Within RPBE on rescaled r2SCAN geometries, the Ti_Al-N_i pair in ruthenium aluminide (space group Pm3̄m, no. 221) (CsCl-type structure, 108-site supercell, separation 1.88 Å, 4 shared host neighbours, N with 1 Al and 4 Ru neighbours) (remark: not checked against measurements) is found to have a binding energy (positive for attraction) of 0.398 eV.